Simulation summary

Crystal & Space group & Theory & Magnetic moment [μB/atom] \\
\hline
Pu$_{3}$AlCs$_{2}$O$_{12}$ & R-3m & r2SCAN meta-GGA & 0.2 \\
Cu$_{2}$Bi$_{4}$LaSr$_{3}$O$_{12}$ & P1 & r2SCAN+U+rVV10 & 0.0 \\
ZnLa$_{4}$Ca & P4/mmm & r2SCAN meta-GGA & 0.0 \\
Ag$_{2}$Y$_{3}$ & I4/mmm & r2SCAN meta-GGA & 0.0 \\
PdNi$_{3}$Mg$_{3}$O$_{8}$ & R-3m & r2SCAN+U & 0.0 \\
HfMn4B2 & Cmmm & r2SCAN meta-GGA & 0.0 \\
Sr$_{2}$NaTeO$_{6}$ & P2$_{1}$/c & r2SCAN meta-GGA & 0.1 \\
LuNpPO & Pmc21 & r2SCAN meta-GGA & 0.0 \\